We ran DFT-HSE06 on Mn_Si in silicon (Si) (charge 0, spin 3/2, about C3v symmetry, nucleus: Si with 4 Si at 2.33 to 2.36 Å, 3.96 Å from the atom with the most spin, mean of 3 alike) (remark: may be spin-contaminated) and found that its Voronoi spin population of the atom is 0.009 electrons, its spin-up minus spin-down s occupation in the atom's PAW sphere is 0.003 electrons, its net p-electron spin within the atom's projector augmented-wave sphere is 0.005 electrons and its d-projected spin magnetization within the atom's PAW sphere is -0.001 electrons.
We ran PBEsol on HSE06 geometries on Cu_i in α-quartz silica (charge +2, spin 1/2, about C1 symmetry, nucleus: Si with 4 O at 1.57 to 1.69 Å, 2.76 Å from the atom with the most spin, the higher in isotropic coupling's size of 2 such) and found that its Voronoi spin population of the atom is -0.001 electrons.
We ran DFT-HSE06 on V_Ga in gallium phosphide (GaP) (charge -1, spin 1, about C3v symmetry, nucleus: P with 3 Ga at 2.34 to 2.36 Å, with the most spin, mean of 3 alike) and found that its Voronoi spin population of the atom is 0.456 electrons, its spin-up minus spin-down s occupation in the atom's PAW sphere is 0.028 electrons and its net p-electron spin within the atom's projector augmented-wave sphere is 0.244 electrons.
We ran r2SCAN on HSE06 geometries on a vacancy of Ge next to interstitial F in diamond-cubic Ge (space group Fd-3m) (at the measured lattice, charge -2, spin 1/2, about C1 symmetry, nucleus: F with 1 Ge at 1.80 Å, part of the defect, 2.6 Å from the atom with the most spin) (remark: probably depends on the cell's size; sensitive to the k-mesh) and found that its Voronoi spin population of the atom is 0.023 electrons.
We ran DFT-HSE06 on a vacancy of Hf next to interstitial H in HfSiO4 (space group I41/amd) (charge 0, spin 1/2, about C1 symmetry, nucleus: Hf with 8 O at 2.11 to 2.26 Å, 4.59 Å from the atom with the most spin) (remark: this charge is never the stable one) and found that its Voronoi spin population of the atom is -0.001 electrons and its d-projected spin magnetization within the atom's PAW sphere is -0.001 electrons.
When a nearest-neighbor V_O–Ti_Hf pair in monoclinic hafnium oxide (charge -2, spin 1, on the O site with 4 Hf at a mean 2.20 Å, about C1 symmetry, nucleus: Hf with 6 O at 2.05 to 2.26 Å, 3.25 Å from the atom with the most spin) is calculated with DFT-HSE06, the Voronoi spin population of the atom is 0.031 electrons, the net p-electron spin within the atom's projector augmented-wave sphere is 0.001 electrons and the d-projected spin magnetization within the atom's PAW sphere is 0.017 electrons.
We ran r2SCAN on HSE06 geometries on interstitial H next to interstitial H in beta-Si3N4 (space group P63/m) (charge -1, spin 1/2, about Cs symmetry, nucleus: Si with 4 N at 1.70 to 1.74 Å, 3.13 Å from the atom with the most spin) (remark: this charge is never the stable one) and found that its Voronoi spin population of the atom is 0.033 electrons.
We ran DD-PBE0 on HSE06 geometries on Pt_Ga in IGZO (InGaZnO4) (space group P2/m) (Ga and Zn ordered in rows, charge +2, spin 1/2, about C1 symmetry, nucleus: Pt with 5 O at 1.85 to 2.03 Å, part of the defect and with the most spin) and found that its Voronoi spin population of the atom is 0.454 electrons.
We ran DD-PBE0 on HSE06 geometries on a nearest-neighbor V_N–C_N pair in sinoite (disilicon dinitride oxide) (charge +3, spin 1/2, about C1 symmetry, nucleus: Si with 1 O at 1.61 Å, 2 N at 1.71 to 1.72 Å and 1 C at 1.81 Å, 1.81 Å from the atom with the most spin) and found that its Voronoi spin population of the atom is 0.009 electrons.
When a nearest-neighbor V_Si–C_Si pair in 4H-silicon carbide (space group P63mc) (4H polytype, charge -2, spin 1, on the hexagonal site of Si and the quasi-cubic site of Si, about C1 symmetry, nucleus: C with 4 Si at 1.87 to 1.90 Å, 2.92 Å from the atom with the most spin, mean of 2 alike) is calculated with r2SCAN on HSE06 geometries, the Voronoi spin population of the atom is 0.033 electrons.
We ran DD-PBE0 on HSE06 geometries on interstitial Si in zinc-blende SiGe (space group F-43m) (an ordered alloy, charge +1, spin 1/2, about C1 symmetry, nucleus: Si with 4 Ge at 2.38 to 2.40 Å, 3.47 Å from the atom with the most spin) (remark: this charge is never the stable one; sensitive to the k-mesh) and found that its Voronoi spin population of the atom is 0.019 electrons.
We ran PBEsol on HSE06 geometries on Ge on Hf's site in HfZrO4 (space group Pc) (polar orthorhombic phase, Hf and Zr in alternate (001) planes, charge -1, spin 1/2, about C1 symmetry, nucleus: Hf with 7 O at 2.07 to 2.26 Å, 3.49 Å from the atom with the most spin) (remark: this charge is never the stable one) and found that its Voronoi spin population of the atom is 0.009 electrons.
When Na on Ga's site in wurtzite GaN (space group P63mc) (charge +1, spin 3/2, about C3v symmetry, nucleus: Ga with 4 N at 1.94 to 1.95 Å, 3.45 Å from the atom with the most spin, mean of 3 alike) is calculated with PBEsol on HSE06 geometries, the Voronoi spin population of the atom is -0.001 electrons.
We ran DD-PBE0 on HSE06 geometries on Si on Zn's site next to a vacancy of Zn in wurtzite ZnO (space group P63mc) (charge +2, spin 1, about Cs symmetry, nucleus: Si with 4 O at 1.62 to 1.68 Å, part of the defect, 4.85 Å from the atom with the most spin) and found that its Voronoi spin population of the atom is 0.000 electrons.
When F on C's site in C (space group Fd-3m) (charge -2, spin 1/2, about Cs symmetry, nucleus: C with 4 C at 1.46 to 1.55 Å, 1.46 Å from the atom with the most spin) is calculated with r2SCAN on HSE06 geometries, the Voronoi spin population of the atom is -0.009 electrons.
We ran PBEsol on HSE06 geometries on Ti_Sn in rutile tin dioxide (space group P42/mnm) (charge +1, spin 1/2, about C2v symmetry, nucleus: Ti with 6 O at 1.85 to 2.21 Å, part of the defect, 2.21 Å from the atom with the most spin) and found that its Voronoi spin population of the atom is -0.017 electrons.
We ran DFT-HSE06 on V_Y in cubic yttrium oxide (space group Ia-3) (charge 0, spin 1/2, on the Y site with 6 O at a mean 2.28 Å, about C2 symmetry, nucleus: Y with 6 O at 2.23 to 2.35 Å, 5.02 Å from the atom with the most spin, mean of 2 alike) and found that its Voronoi spin population of the atom is 0.001 electrons and its net p-electron spin within the atom's projector augmented-wave sphere is 0.001 electrons.
We ran r2SCAN on HSE06 geometries on a nearest-neighbor V_O–V_O pair in hexagonal lanthanum oxide (charge -3, spin 3/2, on the O site with 4 La at a mean 2.39 Å and the O site with 4 La at a mean 2.39 Å, about C2h symmetry, nucleus: La with 6 O at 2.37 to 2.84 Å, 3.72 Å from the atom with the most spin, mean of 4 alike) (remark: the ground state is unsure) and found that its Voronoi spin population of the atom is 0.166 electrons.